First-principles data

Al incorporated on the As sublattice in Ti2CAs in P6_3/mmc (25% Al) was studied in r2SCAN, where its DOS within ~0.4 eV of E_F equals 0.501 states/eV per atom.
Co3AgAl4 in Im-3m was studied in r2SCAN, where its DOS within ~0.4 eV of E_F equals 0.330 states/eV per atom, its spin polarization near E_F equals 6.60 % and its maximum local spin moment equals 0.919 Bohr magnetons.
Within rev-vdW-DF2, Mn2Pd4SnSb in R-3m is found to have a DOS within ~0.4 eV of E_F of 0.507 states/eV per atom, a spin polarization near E_F of -16.54 % and a maximum local spin moment of 3.874 Bohr magnetons.
The neutral Co vacancy in FeCoAs4 in P2/m (24-atom cell) was studied in r2SCAN, where its DOS within ~0.4 eV of E_F equals 0.283 states/eV per atom, its spin polarization near E_F equals 6.54 %, its net spin magnetic moment per cell equals 2.645 Bohr magnetons and its maximum local spin moment equals 0.947 Bohr magnetons.
Within LDA, a neutral Zr self-interstitial in Zr3TiWSi3 in P-6c2 (32-atom cell) is found to have a DOS within ~0.4 eV of E_F of 0.590 states/eV per atom.
Y4IrSi7 in Cmcm (far pair) was studied in OFR2 (remark: doubtful), where its DOS within ~0.4 eV of E_F equals 0.350 states/eV per atom.
Within rev-vdW-DF2, Ta2Nb4As3P3 in Cm is found to have a DOS within ~0.4 eV of E_F of 0.260 states/eV per atom.
Pt2Se3Te in Pm was studied in LDA, where its DOS within ~0.4 eV of E_F equals 0.321 states/eV per atom.
Au substituting for Zn in Cu4Zn4Al in I4/mmm (1 in 12) was studied in SCAN+rVV10, where its DOS within ~0.4 eV of E_F equals 0.239 states/eV per atom.
A neutral Cr-on-Zn antisite in CrCo2Zn2 in I4/mmm (25-atom cell) was studied in r2SCAN+rVV10 (remark: doubtful: the cells may be in different spin or electronic states, so their differences needn't come from the stated change), where its DOS within ~0.4 eV of E_F equals 0.672 states/eV per atom and its net spin magnetic moment per cell equals 6.097 Bohr magnetons.
Within r2SCAN, Mg substituting for Ag in Y5Rh2Ag in Fmmm (1 in 4) is found to have a DOS within ~0.4 eV of E_F of 0.861 states/eV per atom.
Within rVV10, a neutral S vacancy (site 3 of 3) in HfPt3S3Se5 in Cm (24-atom cell) (remark: doubtful: it relaxed to a cell whose proportions differ from the given one's by over 8%) is found to have a DOS within ~0.4 eV of E_F of 0.242 states/eV per atom.